| Formula | Case | Functional | Remark | Bond length d(Al-C) [Å] | Bond length d(Al-Cl) [Å] | Al–F(surf) bond length [Å] | Height above the topmost non-hydrogen atom of the adsorbate-free surface [Å] |
|---|---|---|---|---|---|---|---|
| fluorinated (-111) face of monoclinic-phase HfO2 carrying 18.3 fluorine atoms per square nanometer | Al atom (bonded to 2 C and Cl, and to F of the surface) of intact adsorbed AlMe2Cl, coverage = 0.76/nm2 | r²SCAN+rVV10 | the surface is metastable, as it has a lower form; a bond of the surface opens | 1.93 | 2.31 | 1.85 | 1.2 |